Q: What does HSE06 give for Mn on Si's site in diamond cubic Si (Fd-3m) (charge -2, spin 5/2, about Td symmetry, nucleus: Si with 4 Si at 2.34 to 2.36 Å, 5.96 Å from the atom with the most spin, mean of 12 alike) (remark: the isotropic part lacks core polarization)?
A: The isotropic HFCC of ²⁹Si is -2.37 MHz and the b(²⁹Si) (A∥ = a + 2b) is -0.27 MHz.